{"formula": "ScInSi2Te6", "sg": "R3", "xc": "r2SCAN meta-GGA", "DOS effective mass md* for holes [m_0]": 5.93, "vertical energy spacing from the valence band edge to the next band below [eV]": 0.30, "closest approach in energy of the top valence band to the next lower band around the VBM [eV]": 0.00, "Nv*K* (electrons)": 10.1}
{"formula": "CaIn2O4", "sg": "C2/m", "xc": "r2SCAN meta-GGA", "DOS effective mass md* for holes [m_0]": 3.777, "vertical energy spacing from the valence band edge to the next band below [eV]": 0.37}
{"formula": "NaTl2ScCl6", "sg": "Fm-3m", "xc": "r2SCAN meta-GGA", "DOS effective mass md* for holes [m_0]": 9.376, "vertical energy spacing from the valence band edge to the next band below [eV]": 0.22, "heavier-to-lighter carrier mean effective mass ratio": 1.85, "max(⟨me*⟩, ⟨mh*⟩) [m_0]": 3.82}
{"formula": "Cs₂TlScCl₆", "sg": "#225", "xc": "r2SCAN meta-GGA", "DOS effective mass md* for holes [m_0]": 1.944, "vertical energy spacing from the valence band edge to the next band below [eV]": 0.93, "heavier-to-lighter carrier mean effective mass ratio": 9.23, "max(⟨me*⟩, ⟨mh*⟩) [m_0]": 7.72}
{"formula": "RbSnSb", "sg": "#186", "xc": "r2SCAN meta-GGA", "DOS effective mass md* for holes [m_0]": 0.913, "vertical energy spacing from the valence band edge to the next band below [eV]": 0.80, "Nv*K* (electrons)": 0.9}
{"formula": "zirconium diiodide (ZrI₂)", "sg": "#160", "xc": "r2SCAN+rVV10", "DOS effective mass md* for holes [m_0]": 2.761, "vertical energy spacing from the valence band edge to the next band below [eV]": 3.00, "electron vs. hole anisotropy contrast": 12.3, "max(⟨me*⟩, ⟨mh*⟩) [m_0]": 0.62}